Simulation summary

We ran r²SCAN+rVV10 on a superlattice built from repeated rutile TiO2/SnO2 (101) bilayers (alternating 2 and 1 cation planes, zero stress, space group P21/c, ideal rutile axes) (remark: not checked against measurements; the rutile cell can't hold a distortion that may lower it) and found that its lattice parameter a is 4.645 Å, its b-axis length is 4.654 Å, its lattice constant c is 3.048 Å, its volume per formula unit is 32.95 Å3 and its max. cell-angle deviation from 90° is 0.1 degrees.
We ran r2SCAN on polar orthorhombic (Pca21) Hf0.5Zr0.5O2 with Ba on 3.12% of the cation sites and compensating vacancies on 1.56% of the O sites ((001) film at -1% biaxial strain, one quasi-random Zr16Hf15BaO63 cell) (remark: not checked against measurements) and found that its lattice parameter a is 5.235 Å, its b-axis lattice constant is 5.004 Å and its c is 5.138 Å.
We ran LDA on layered hexagonal (held flat) AlN with Gd on 16.7% of the cation sites (clamped to the wurtzite phase's (0001) plane at -2% biaxial strain, one quasi-random Al40Gd8N48 cell) (remark: not checked against measurements) and found that its lattice parameter a is 3.144 Å and its c is 4.969 Å.
We ran r²SCAN+rVV10 on yttrium-doped GaN, hexagonal BN-like polymorph with planarity enforced, 8.33% cation-site doping (fully relaxed, single Ga44Y4N48 SQS) (remark: not checked against measurements) and found that its lattice parameter a is 3.364 Å and its c is 4.708 Å.